{"formula": "La2Ni15Ag2", "sg": "R-3m", "xc": "r2SCAN meta-GGA", "Ag 4d electron count per atom (filled states)": 9.8, "mean energy of the filled silver 4d states measured from the Fermi level [eV]": -5.45}